Calculated properties

Crystal; Space group; System; expt.; Method; Remark; Result
Tl2AlGaSe4; I-42m, no. 121; -; -; PBEsol+D3; -; conduction-band effective mass 0.30 m₀
MnFe8Co3Ni4; P4mm, no. 99; Ge-on-Ni substitution (site 4 of 4), 12.5% Ge; -; DFT-r2SCAN; -; "DOS within ~0.4 eV of EF 0.752 states/eV per atom; spin polarization around the Fermi energy -45.61 %; total magnetization of the cell 63.08 μB; largest atomic spin magnetic moment 2.964 μB"
MgBeSn2As4(100); I-4, no. 82; 14.4 Å film; -; vdW-DF2; -; CBM depth below vacuum 4.09 eV
TiMnTe4; P-3m1, no. 164; Bi-on-Ti substitution, 1 in 4; -; DFT-r2SCAN; -; "DOS within ~0.4 eV of EF 0.374 states/eV per atom; spin polarization around the Fermi energy 30.48 %; total magnetization of the cell 11.68 μB; largest atomic spin magnetic moment 3.730 μB"
Rb2MgZn2Se4(010); C2/m, no. 12; 6.0 Å film; -; DFT-PBEsol; -; CBM depth below vacuum 2.98 eV
Ag2Te3(010); Immm, no. 71; 4.3 Å film; -; HISS; doubtful: it includes the strain energy of another functional's geometry; specific surface energy 0.44 J m-2
Au5Ag4In3; Cm, no. 8; neutral Au antisite on the Ag site (next to 3 Ag, 6 Au and 3 In), 36-atom cell; -; DFT-PBEsol; doubtful; DOS within ~0.4 eV of EF 0.264 states/eV per atom
Zr4RuAlC2(11-20); P-6m2, no. 187; 4.9 Å film; -; r2SCAN+SOC; -; DOS within ~0.2 eV of EF 0.807 states/eV per atom
CsAg2Cl3; Cmcm, no. 63; -; -; SevenNet-l3i5 (machine-learned potential); -; compression modulus 8 GPa
seligmannite (CuPbAsS3); -; -; band gap 1.31 eV (orthorhombic); r2SCAN0; -; "calculated widest band gap in the vicinity of the Fermi level 2.587 eV; calculated occupied-unoccupied gap 2.587 eV"
HfZrAg(110); I4mm, no. 107; 4.5 Å film; -; rev-vdW-DF2; doubtful: it includes the strain energy of another functional's geometry; specific surface energy 1.88 J m-2
FePt2Au(11-20); R-3m, no. 166; 4.1 Å film; -; DFT-HSE06; doubtful: it includes the strain energy of another functional's geometry; specific surface energy 1.65 J m-2
MgZnLa2Sn2; Immm, no. 71; -; -; DFT-r2SCAN; -; mean atomic volume 27.7 Å3/atom
Zr4Ag(110); I4/m, no. 87; 5.0 Å film; -; DFT-r2SCAN; -; specific surface energy 2.11 J m-2
TaCo2Te3; P2_1/m, no. 11; nanosheet, 2 layers; -; SOGGA; -; magnetization M 0.35 μB/atom
FePt4Pd; P4/mmm; (110) surface, 5.8 Å film; -; vdW-DF2; -; work function 5.30 eV
stannite Cu2ZnGeSe4; -; Sb-on-Zn substitution, 1 in 4; -; LAK; doubtful: it includes the strain energy of another functional's geometry; substitution energy E_sub 3.02 eV
V2Ir3Pt3; P-6m2, no. 187; Fe-on-vanadium substitution (site 2 of 2), 1 in 6; -; DFT-r2SCAN; -; "unit cell dimension a 5.478 Å; cell parameter along the c axis 4.386 Å; doped-site bond distance d_avg, averaged over the 12 nearest neighbours 2.731 Å; atomic volume change ΔΩ/Ω0 0.177 %"
B2 YIn; Pm-3m, no. 221; Ta-on-Y substitution, 1 in 16; -; DFT-PBEsol; -; DOS within ~0.4 eV of EF 0.673 states/eV per atom
LaN2; Fm-3m; (110) surface, 8.1 Å film; -; MS-PBEl; doubtful: it includes the strain energy of another functional's geometry; specific surface energy -2.09 J m-2
In3GaN2As2; Cm; neutral H interstitial, 48-atom cell; -; DFT-r2SCAN; -; max. displacement of host atoms 0.760 Å
ScCoCuSn; F-43m; neutral Co-on-Cu antisite, 32-atom cell; -; DFT-r2SCAN; doubtful: the cells may differ in a second way, such as a distortion that only some of them made, so their differences needn't come from the stated change; DOS within ~0.4 eV of EF 0.472 states/eV per atom
CoNi2Se4(010); C2/m, no. 12; 3.6 Å film; -; DFT-HSE06; -; calculated energy gap 0.00 eV
GdBiO4; P2_1/c, no. 14; -; -; DFT-PBEsol; -; Debye temperature from elastic constants 361.1 K